* Cu11Ga9 [C2/m]: DFT-r2SCAN cell volume per atom 13.7 Å³/atom
* BaInCr2O8 [P-3]: r2SCAN+U cell volume per atom 15.3 Å³/atom
* tetragonal BaPd2As [I41/amd]: r2SCAN+rVV10 cell volume per atom 27.0 Å³/atom
* orthorhombic Sc3AuSi3 [Pnma]: DFT-r2SCAN cell volume per atom 17.7 Å³/atom
* monoclinic Tl2SnGeCl6 [Cm]: r2SCAN+rVV10 cell volume per atom 30.9 Å³/atom
* tetragonal Pd9CuAg2 [P4/mmm]: DFT-r2SCAN cell volume per atom 15.0 Å³/atom
* tetragonal BaCu4Si2 [I4/mcm]: DFT-r2SCAN cell volume per atom 16.2 Å³/atom
* orthorhombic PtAuZn2 [Pmmm]: DFT-r2SCAN cell volume per atom 14.9 Å³/atom
* monoclinic CsCdPdBr6 [C2]: r2SCAN+rVV10 cell volume per atom 36.4 Å³/atom
* monoclinic K3TlTh2S6 [C2/m]: r2SCAN+rVV10 cell volume per atom 28.8 Å³/atom
* monoclinic Ag3BS3 [C2/c]: DFT-r2SCAN cell volume per atom 19.5 Å³/atom
* RbMnPO4 [P21]: r2SCAN+U cell volume per atom 16.0 Å³/atom
* orthorhombic CsSr2NpO5 [Immm]: r2SCAN+U cell volume per atom 18.4 Å³/atom
* Sr2CuAg3Sn4 [P-4m2]: DFT-r2SCAN cell volume per atom 24.8 Å³/atom
* tetragonal In2TaCl6 [I4/mmm]: r2SCAN+rVV10 cell volume per atom 26.3 Å³/atom
* tetragonal La2CeAlBr3 [P4/mmm]: r2SCAN+rVV10 cell volume per atom 32.9 Å³/atom